Computed values

| Compound | Symmetry | System | Theory | Remark | Formation enthalpy [eV] |
|---|---|---|---|---|---|
| trigonal Al₅GaP₂As₄ | P3m1, trigonal | neutral gallium-on-aluminum antisite (site 4 of 5), 48-atom cell, from the pure elements | WC | doubtful: it includes the strain energy of another functional's geometry | 0.42 |
| HfFeCo4 | F-43m | neutral H interstitial, 24-atom cell, from the pure elements | hybrid DFT (HSE06) | doubtful: it includes the strain energy of another functional's geometry | -0.06 |
| tetragonal Ca₂Pt₃InGa₄ intermetallic | P4̄m2, tetragonal | neutral calcium-on-gallium antisite (site 2 of 3), 30-atom cell, from the pure elements | hybrid DFT (HSE06) | doubtful: it includes the strain energy of another functional's geometry | 0.97 |
| hexagonal FeRhNi₆ intermetallic | P6̄m2, hexagonal | neutral iron-on-nickel antisite (site 2 of 2), 24-atom cell, from the pure elements | SevenNet-l3i5 (machine-learned potential) | - | -0.15 |
| orthorhombic ordered Cd₀.₈₇₅Zn₀.₁₂₅S | Imm2, orthorhombic | neutral cadmium vacancy (site 3 of 4), 32-atom cell, from the pure elements | DFT (PBEsol) | - | 2.59 |
| triclinic magnesium lead sulfide MgPb₆S₇ | P1̄, triclinic | neutral lead vacancy (site 2 of 3), 28-atom cell, from the pure elements | DFT (PBEsol) | - | 2.24 |
| orthorhombic ordered Cs₀.₅Na₀.₅C | Pbcm, orthorhombic | neutral carbon vacancy (5-fold site), 32-atom cell, from the pure elements | DFT-LDA | doubtful: it includes the strain energy of another functional's geometry | 3.55 |
| La2Ti2O7 | C2/m | neutral Ti vacancy, 33-atom cell, from the pure elements | DFT (PBEsol) | - | 12.82 |
| trigonal titanium tantalum aluminum carbide Ti₅TaAl₂C₄ | P3̄m1, trigonal | neutral titanium vacancy (site 3 of 3), 48-atom cell, from the pure elements | DFT (r2SCAN) | - | 7.68 |
| hexagonal ScSe (scandium monoselenide) | P6₃/mmc, hexagonal | neutral selenium vacancy (site 1 of 2), 32-atom cell, Sc-rich | DFT (PBEsol) | - | 0.62 |
| monoclinic ordered In₀.₂Al₀.₈As₀.₆Sb₀.₄ | Cm, monoclinic | neutral antimony vacancy (site 2 of 2), 30-atom cell, from the pure elements | DFT-LDA | doubtful: it includes the strain energy of another functional's geometry | 3.01 |
| tetragonal Sc₃ZrGa₁₂ intermetallic | P4/mmm, tetragonal | neutral gallium vacancy (site 3 of 5), 32-atom cell, from the pure elements | r2SCAN+rVV10 | - | 0.70 |
| orthorhombic hafnium titanium nickel silicide Hf₂TiNi₄Si₄ | Immm, orthorhombic | neutral silicon vacancy (next to 2 Hf, 6 Ni and 1 Ti), 33-atom cell, from the pure elements | OFR2 | doubtful: it includes the strain energy of another functional's geometry | 3.63 |
| cubic ZrCo₅ intermetallic | F4̄3m, cubic | neutral cobalt vacancy (16-fold site), 24-atom cell, Co-rich | MACE-MPA-0 (machine-learned potential) | - | 1.54 |
| tetragonal beryllium mercury zinc telluride BeHgZn₂Te₄ | I4̄, tetragonal | neutral copper interstitial, 32-atom cell, from the pure elements | hybrid DFT (HSE06) | doubtful: it includes the strain energy of another functional's geometry | 2.15 |
| trigonal TiSi₃O₈ | P3, trigonal | neutral silicon interstitial, 36-atom cell, from the pure elements | WC | doubtful: it includes the strain energy of another functional's geometry | 3.05 |
| trigonal AgZnIn intermetallic | P3m1, trigonal | neutral indium-on-zinc antisite, 27-atom cell, from the pure elements | DFT (PBEsol) | doubtful | -0.07 |
| tetragonal Rh₂Pt intermetallic | I4/mmm, tetragonal | neutral rhodium vacancy, 27-atom cell, Pt-rich | SevenNet-l3i5 (machine-learned potential) | - | 0.80 |
| orthorhombic ordered Mg₀.₄Cd₀.₆Se₀.₄Te₀.₆ | Imm2, orthorhombic | neutral cadmium vacancy (site 1 of 3), 30-atom cell, from the pure elements | MACE-MPA-0 (machine-learned potential) | - | 1.75 |
| Cs2S | Pnma | neutral Cs vacancy (4-fold site), 48-atom cell, Cs-rich | DFT (PBEsol) | - | 2.35 |
| rhombohedral sodium cadmium manganese chloride Na₂CdMnCl₆ | R3, rhombohedral | neutral manganese interstitial, 30-atom cell, from the pure elements | hybrid DFT (HSE06) | doubtful: it includes the strain energy of another functional's geometry | 1.42 |
| tetragonal gadolinium platinum germanide GdPt₂Ge₂ | P4/nmm, tetragonal | neutral platinum-on-germanium antisite (5-fold site), 30-atom cell, from the pure elements | DFT (r2SCAN) | doubtful: it includes the strain energy of another functional's geometry | 1.24 |
| hexagonal SrAuBi intermetallic | P6₃mc, hexagonal | neutral gold vacancy, 24-atom cell, from the pure elements | DFT-LDA | doubtful: it includes the strain energy of another functional's geometry | 0.81 |
| triclinic ordered Mg₀.₅Hg₀.₅Se | P1, triclinic | neutral mercury vacancy (site 1 of 2), 32-atom cell, from the pure elements | AM05 | doubtful: it includes the strain energy of another functional's geometry | 1.48 |
| Ca2ScPt7P3 | I-4m2 | neutral P vacancy (4-fold site), 26-atom cell, from the pure elements | DFT (r2SCAN) | - | 3.46 |
| tetragonal sodium beryllium arsenide NaBe₄As₃ | P4/mmm, tetragonal | neutral hydrogen interstitial, 64-atom cell, from the pure elements | DFT (r2SCAN) | - | 2.45 |
| tetragonal KBC₄N₄ | I4₁/a, tetragonal | neutral carbon vacancy, 40-atom cell, from the pure elements | PET-OMat-S (machine-learned potential) | - | 3.08 |
| hexagonal hafnium rhodium germanide HfRh₃Ge₂ | P6₃/mmc, hexagonal | neutral rhodium interstitial, 36-atom cell, from the pure elements | rMS-RPBEl | doubtful: it includes the strain energy of another functional's geometry | 1.75 |
| trigonal tin silicide SnSi₅ | P3m1, trigonal | neutral hydrogen interstitial, 36-atom cell, Sn-rich | DFT-LDA | doubtful: it includes the strain energy of another functional's geometry | 1.12 |
| tetragonal CrCo₃ intermetallic | P4/mmm, tetragonal | neutral cobalt vacancy (next to 8 Co and 4 Cr), 32-atom cell, Co-rich | DFT (PBEsol) | - | 2.23 |
| monoclinic magnesium cadmium sulfide MgCd₂S₃ | Cm, monoclinic | neutral sulfur vacancy (site 2 of 6), 36-atom cell, from the pure elements | DFT (r2SCAN) | - | 3.04 |
| Sr3Ta2O8 | R-3m | neutral O vacancy (2-fold site), 52-atom cell, from the pure elements | hybrid DFT (HSE06) | doubtful: it includes the strain energy of another functional's geometry | 5.54 |